First-principles data

[PBEsol at r²SCAN's lattice] wurtzite GaN (P63mc), Li on Ga's site next to P on N's site, charge -2, C3v symmetry: mean distance from Li to 3 N neighbours (for the defect's Li) = 1.989 Å